Calculated properties

Calculations on the neutral point defect V_Te (site 2 of 4) in MgCd5S2Te4 (P1, triclinic) (24-atom cell) with HSE06 hybrid DFT yield a calculated widest gap in the density of states around E_F of 1.616 eV and a calculated energy gap between occupied and unoccupied states of 1.616 eV.

With HSEsol, we obtain for Pb substituting for Na in NaBaGaF6 (P312) (1 in 6) a calculated widest gap in the density of states around E_F of 4.857 eV, a calculated energy gap between occupied and unoccupied states of 1.680 eV, a total magnetic moment per cell of 1 μB and a largest atomic spin magnetic moment of 0.205 μB.

With HSE06 hybrid DFT, we obtain for the point defect Sr_K in CsKO2 (C2/c, monoclinic) (1 in 8) (remark: doubtful: a hybrid seldom loses a moment, so this one has probably kept a false state from its start) a calculated widest gap in the density of states around E_F of 2.697 eV, a calculated energy gap between occupied and unoccupied states of 0.000 eV, a total magnetic moment per cell of 0.000 μB and a largest atomic spin magnetic moment of 0.000 μB.

With DFT (PBEsol), we obtain for the neutral point defect Ti_Mo (site 2 of 4) in a sheet of TiMo4S8Se2 (30-atom cell) a calculated widest gap in the density of states around E_F of 1.143 eV and a calculated energy gap between occupied and unoccupied states of 0.000 eV.

Calculations on the neutral point defect As_In (site 1 of 5) in In5AlAs4Sb2 (P1, triclinic) (24-atom cell) with HSE06 hybrid DFT yield a calculated widest gap in the density of states around E_F of 0.200 eV and a calculated energy gap between occupied and unoccupied states of 0.200 eV.

With HISS, we obtain for the neutral point defect V_Mn in Mn2Cr3FeO8 (R-3m, rhombohedral) (28-atom cell) (remark: doubtful) a calculated widest gap in the density of states around E_F of 1.355 eV.

With HSE06 hybrid DFT, we obtain for a neutral Te vacancy in a sheet of InSiTe3 (30-atom cell) a calculated widest gap in the density of states around E_F of 1.478 eV and a calculated energy gap between occupied and unoccupied states of 1.478 eV.

Calculations on InGa2P3 (R3, rhombohedral) with EV93 yield a calculated widest gap in the density of states around E_F of 1.409 eV and a calculated energy gap between occupied and unoccupied states of 1.409 eV.

With DSH, we obtain for the point defect Ru_Fe in ZrTiFe2Ir2Al2 (P-4m2, tetragonal) (1 in 8) a calculated widest gap in the density of states around E_F of 1.600 eV and a calculated energy gap between occupied and unoccupied states of 1.600 eV.

Calculations on the point defect N_O (next to 3 Sn) in Mn2Sn3O8 (C2/m, monoclinic) (1 in 16) with HISS (remark: doubtful) yield a calculated widest gap in the density of states around E_F of 1.467 eV.

With DD-PBE0, we obtain for SrCa2O3 (P-3m1, trigonal) a calculated widest gap in the density of states around E_F of 5.782 eV and a calculated energy gap between occupied and unoccupied states of 5.782 eV.

Calculations on a neutral S vacancy (site 3 of 6) in Cd5Zn2S6Se (R3m) (42-atom cell) with HSE06 hybrid DFT yield a calculated widest gap in the density of states around E_F of 2.111 eV and a calculated energy gap between occupied and unoccupied states of 2.111 eV.